Computed values

[HISS] ZrW2O8 in P2_13, at the r²SCAN equilibrium geometry: calculated lowest direct bandgap = 6.05 eV; vs experiment: band gap = 4.0 eV (powder)
[DFT (r2SCAN)] zinc-blende GaAs in F-43m: binding energy per atom relative to free atoms = 3.30 eV per atom; vs experiment: cohesive energy = 3.26 eV per atom (bulk 3D crystal)